Relaxed structures from a DFT study of the reaction Mo((CH3)3CN)2(N(CH3)2)2* + O* → Mo(CH3C(CH2)(CH3)N)((CH3)3CN)(N(CH3)2)2* + OH* on Mo(321) precovered with 7.8 O per nm²

They can include metastable forms and reference structures, such as a clean host or a free molecule. Learned potentials proposed many of the starting structures, and made any amorphous part.

A slab (Mo99O13), relaxed in rev-vdW-DF2 with the first 45 atoms held:
112
Lattice="13.6343 0 0 -5.9991 12.2436 0 0 0 27.5" pbc="T T F"
Mo 0 0 6
Mo 2.363 1.36 6
Mo 4.727 2.721 6
Mo 7.09 4.081 6
Mo 9.453 5.442 6
Mo -1.818 6.802 6
Mo 0.545 8.162 6
Mo 2.909 9.523 6
Mo 5.272 10.883 6
Mo 9.271 0.291 6.841
Mo 11.635 1.652 6.841
Mo 0.364 3.012 6.841
Mo 2.727 4.373 6.841
Mo 5.09 5.733 6.841
Mo 7.453 7.093 6.841
Mo -3.818 8.454 6.841
Mo -1.454 9.814 6.841
Mo 0.909 11.175 6.841
Mo 4.908 0.583 7.683
Mo 7.272 1.943 7.683
Mo 9.635 3.304 7.683
Mo -1.636 4.664 7.683
Mo 0.727 6.025 7.683
Mo 3.09 7.385 7.683
Mo 5.454 8.745 7.683
Mo 7.817 10.106 7.683
Mo -3.454 11.466 7.683
Mo 0.545 0.875 8.525
Mo 2.909 2.235 8.525
Mo 5.272 3.595 8.525
Mo 7.635 4.956 8.525
Mo 9.998 6.316 8.525
Mo -1.272 7.677 8.525
Mo 1.091 9.037 8.525
Mo 3.454 10.397 8.525
Mo 5.817 11.758 8.525
Mo 9.817 1.166 9.366
Mo 12.18 2.526 9.366
Mo 0.909 3.887 9.366
Mo 3.272 5.247 9.366
Mo 5.636 6.608 9.366
Mo 7.999 7.968 9.366
Mo -3.272 9.328 9.366
Mo -0.909 10.689 9.366
Mo 1.454 12.049 9.366
Mo 3.112 0.122 10.194
Mo 5.456 1.476 10.23
Mo 7.818 2.836 10.199
Mo 10.169 4.189 10.237
Mo -1.076 5.535 10.218
Mo 1.265 6.913 10.209
Mo 3.636 8.258 10.207
Mo 6.008 9.625 10.197
Mo -5.26 10.993 10.207
Mo 1.109 1.768 11.031
Mo -0.697 8.563 11.032
Mo 12.369 0.398 11.099
Mo 3.464 3.136 11.06
Mo 5.807 4.512 11.073
Mo 8.183 5.857 11.078
Mo -3.068 7.205 11.061
Mo 1.666 9.926 11.09
Mo 4.014 11.282 11.082
Mo 7.996 0.665 11.908
Mo 10.33 2.032 11.898
Mo -0.931 3.373 11.943
Mo 1.456 4.745 11.894
Mo 3.786 6.167 11.91
Mo 8.55 8.863 11.926
Mo -2.704 10.221 11.889
Mo -0.352 11.592 11.901
Mo 6.174 7.511 11.961
Mo 6.064 2.424 12.691
Mo 10.801 5.074 12.716
Mo -4.626 11.916 12.669
Mo 3.581 1.039 12.79
Mo 8.334 3.729 12.779
Mo -0.532 6.393 12.803
Mo 1.789 7.767 12.803
Mo 4.247 9.164 12.756
Mo 6.599 10.5 12.751
Mo 12.898 1.177 13.54
Mo 1.553 2.608 13.517
Mo -2.512 8.073 13.474
Mo -0.311 9.405 13.502
Mo 4.022 3.932 13.622
Mo 6.25 5.492 13.58
Mo 8.715 6.703 13.613
Mo 2.017 10.647 13.604
Mo 4.351 12.087 13.672
Mo 6.043 0.214 14.232
Mo 1.874 5.489 14.239
Mo -2.184 10.999 14.214
O 7.761 11.5 14.224
Mo 8.369 1.34 14.273
O 4.804 2.081 14.303
O 9.533 4.592 14.255
O 2.893 8.809 14.265
O 5.257 10.201 14.262
Mo 10.605 2.746 14.377
Mo -4.671 9.706 14.356
Mo -0.596 4.138 14.467
Mo 4.017 6.936 14.496
Mo 6.446 8.328 14.654
O -3.852 7.949 14.928
O 11.473 0.989 14.953
O 4.834 5.166 15.024
O 7.284 6.531 15.019
O 1.226 3.829 15.165
O 11.73 3.806 15.686
O 7.626 9.283 15.729
O 5.014 7.858 15.843
